Calculated properties

Task: estimate the DFT-r2SCAN result for arsenic substituting for silicon (As_Si) in zircon-type HfSiO4 (remark: this charge state isn't settled).
Answer: Bader charge of the As atom (defect charge -3) 0.77 e

Task: estimate the r2SCAN+rVV10 in VASP result for dicobalt hexacarbonyl tert-butylacetylene adsorbed on fluorinated β-Ga2O3(010), with 2.9 terminal F and 8.7 bridging F per nm² (coverage 0.73 per nm², intact) (remark: not checked against measurements; the surface is metastable, as it has a lower form).
Answer: adsorption energy (negative if bound) -1.54 eV

Q: What does r2SCAN+rVV10 give for one triplet O2 molecule in p-OSG (SiCOH) with 2 CH3 per 3 Si (cell composition Si27C18O45H54) (at one cell's bottleneck, centred 2.62 Å from the nearest atom of the undisturbed glass, closest contact O to H 2.75 Å) (remark: the glass is a bond-switching model; the search can miss sites where the gas takes an electron or reacts; a lower path may be missing; the top is approximate, as no saddle converged)?
A: The length of the hop over the barrier is 3.1 Å, the largest net move of an atom of the glass in the hop over the barrier is 0.1 Å, the barrier of that single hop from its shallower side (at coarser settings) is 0.03 eV and the barrier of that single hop from its deeper side (at coarser settings) is 0.03 eV.

Q: What does r2SCAN+rVV10//rev-vdW-DF2 give for the reaction Ni(iPr-amd)* + H* → Ni* + HiPr-amd* on Al/Ni-terminated NiAl(110) (HiPr-amd: N,N'-diisopropylacetamidine, iPr-amd: N,N'-diisopropylacetamidinate) (remark: the same calculation in rev-vdW-DF2 missed its lab check; the saddle is only one stage's, and another may be higher; a much lower path may exist; DFT didn't follow the whole path)?
A: The activation barrier from the separately adsorbed reactants is 1.66 eV.